Crystal & Space group & System & Theory & Remark & ΔE$_f$ [eV] \\
\hline
HfBr2I2 & P2/c & neutral Hf vacancy, 30-atom cell, from the pure elements & PBEsol & doubtful: it includes the strain energy of another functional's geometry & 7.5 \\